transition-state theory on r2SCAN+rVV10 run on bare W(110) surface, reaction [C2H3O2]* + Ru(EtCp)2 → EtCp* + [C2H3O2]Ru(EtCp)* (Ru(EtCp)2 = bis(ethylcyclopentadienyl)ruthenium) at a full inhibitor layer of acetic acid (bound by AcOH → C2H3O2* + ½ H2; 7.4 per nm²), 1.48 nm² cell, gas at 10 Pa (remark: not checked against measurements; from a constrained structure, not a true saddle; with estimated vibrations) finished: log10 of the pre-exponential factor for the reaction from the adsorbed state in s⁻¹ at 250 °C = 12.6, log10 of the forward rate constant from the adsorbed state (s⁻¹) at 250 °C = -79.3
rev-vdW-DF2 run on reaction [CH3][N]1[SiH]2[N]([CH3])[C]12[CH3]* → cyclo[C(CH3)N(CH3)SiHN(CH3)]* on Ir(111) (remark: this method missed its lab check; it probably has a faster way to split; further bonds break past the saddle) finished: TS energy vs. gas-phase reactant = -3.64 eV
r2SCAN with HSE06 band edges run on orthorhombic PbZrO₃, Al_Pb defect, on the 4h site with 8 O neighbours at a mean 2.73 Å (remark: a further charge may be stable; this method missed its lab check) finished: most positive thermodynamically stable charge state = 1 e, lowest stable defect charge state = 0.00 e
ωB97M-V//PBE0-D3(BJ) run on the gas-phase reaction Y(MeCp)3 + NH3 → Y(MeCp)2(NH2) + MeCpH (remark: not checked against measurements) finished: ΔrH(298 K) = 83.1 kJ/mol, reaction Gibbs free energy at 298 K and 1 bar = 69 kJ/mol, reaction Gibbs free energy at 500 K and 1 bar = 58 kJ/mol, reaction Gibbs free energy at 700 K and 1 bar = 46 kJ/mol
ωB97M-V//ωB97X-D3(BJ) run on gas-phase MoF₅⁺ production via e⁻ + MoF₅(NH₂) → MoF₅⁺ + NH₂ + 2e⁻ (remark: not checked against measurements) finished: thermodynamic energy threshold E_thr at 0 K = 12.24 eV
scalar-relativistic r2SCAN run on an isolated pair of neutral Kr and Pt atoms, lowest electronic state found, relative to the separate atoms (remark: not checked against measurements) finished: interaction energy at a separation of 0.8 Å = 606.8 eV, interaction energy at a separation of 0.9 Å = 372.1 eV, interaction energy at a separation of 1 Å = 229.8 eV
transition-state theory with Eckart tunneling on PW6B95-D3(BJ)//ωB97X-D3(BJ) run on the gas-phase ligand exchange RhCp(CO)2 + Al(CH3)3 → Rh(CH3)(CO)2 + Al(CH3)2Cp (remark: not checked against measurements; in ωB97M-V at 300 °C it's limited by the products' separation, so only an upper bound; part of the path wasn't followed, so the barrier may be higher) finished: log10 k at 100 °C (high-pressure limit, k in cm³ molecule⁻¹ s⁻¹) = -28.6, log10 k at 200 °C (high-pressure limit, k in cm³ molecule⁻¹ s⁻¹) = -24.3, log10 k at 300 °C (high-pressure limit, k in cm³ molecule⁻¹ s⁻¹) = -21.7, log10 k at 400 °C (high-pressure limit, k in cm³ molecule⁻¹ s⁻¹) = -20.5
PBEsol ΔSCF on r2SCAN geometries run on zinc-blende InP [F-43m], Cl on P's site, charge +2, atom: P with 4 In at 2.51 to 2.59 Å, 4.2 Å from the defect (remark: such values missed their lab check, which had only other elements; one k-point can split like atoms by about 0.3 eV) finished: P 2p binding energy shift with respect to the pristine bulk = 0.53 eV